Computed values

* CaGa4O7 (C2/c), arsenic at the oxygen position (site 3 of 4), substitution level 1/14: r2SCAN+D3(BJ) theoretical maximum gap around the Fermi energy 1.322 eV, theoretical gap between the highest occupied and lowest unoccupied levels 1.322 eV
* Co2PtCu4Al3 (P3m1): r2SCAN+rVV10 density of electronic states g(E) within roughly 0.4 eV on either side of the Fermi level 0.474 states/eV per atom, spin polarisation in the vicinity of the Fermi level -24.92 %, maximum atom-resolved spin moment 1.817 Bohr magnetons
* Ti2NiP (P21/m), (001) surface, 12.9 Å film: N12 density of electronic states g(E) within roughly 0.2 eV on either side of the Fermi level 1.156 states/eV per atom
* Sc7Hf2 (P-31m): HSE06 compression modulus 64 GPa
* Au3Ag8 (C2/m), (100) facet, 8.7 Å thick film: HSE06 (remark: doubtful) density of electronic states g(E) within roughly 0.2 eV on either side of the Fermi level 0.229 states/eV per atom
* Mn5FeCo6 (Cmmm), (010) surface, 17.9 Å film: r2SCAN magnetic moment 2.29 μ_B/atom
* Ce2N2Se (P-3m1), (11-20) facet, 3.9 Å thick film: HSE06 surface energy γ 0.90 J/m2
* ordered Ba4Si0.5Ge0.5Br4 (P-1): PBEsol+D3(BJ) me* 0.54 m_e